DFT results

hybrid DFT (HSE06) gives the tin–fluorine complex (Sn$_{\mathrm{Si}}$–F$_{\mathrm{i}}$) in α-quartz silica in #154 (most stable configuration of each charge state) (remark: the supercell may bias an open shell's anisotropy; it may have changed its form; not checked against measurements) a Fermi level above E$_{V}$ at which the stable charge state changes between 0 and -1, for the lowest-energy defect orientation at +1% strain under uniaxial stress along [100] of 1.633 eV.